| Crystal | Symmetry | experiment | Method | Remark | Formation energy per atom [eV/atom] |
|---|---|---|---|---|---|
| AuCu$_3$Sn$_4$ | Pmma | - | r²SCAN | - | -0.01 |
| rocksalt zinc monoxide | Fm-3m | ZnO (zincite, P63mc): formation enthalpy = -348 kJ/mol (298 K) | GGA-PBE | - | -1.54 |
| Mn$_3$Pd$_5$Ni$_6$As$_7$ | P-6 | - | GGA-PBE | - | -0.25 |
| ZrCoNiSi$_2$ | I-4m2 | - | GGA-PBE | doubtful: it includes the strain energy of another functional's geometry | -0.78 |